Simulation summary

Formula & Symmetry & Case & Method & Cell parameter a [angstrom] & Crystallographic density D$_x$ [g/cm^3] & avg. NN distance r$_{NN}$ [angstrom] & Shortest Te–X distance (X in the first shell) [angstrom] & Maximum first-shell bond length around tellurium [angstrom] & experiment \\
\hline
hexagonal MnTe & P6$_3$/mmc & -2% biaxial strain in the (0001) plane & DFT-PBEsol & 3.910 & 7.220 & 2.759 & 2.759 & 2.759 & unstrained MnTe (hexagonal, P63/mmc): density = 6 g/cm³ (298 K); unstrained MnTe (α, NiAs type, P63/mmc): a = 4.143 Å (293 K) \\